First-principles data

Within r2SCAN+rVV10, BaYMnTe4 (P21/m) is found to have a mean Bader charge (Ba) of 1.41 e, a mean Bader charge (Y) of 1.86 e, a mean Bader charge (Mn) of 0.85 e and a mean Bader charge (Te) of -1.03 e.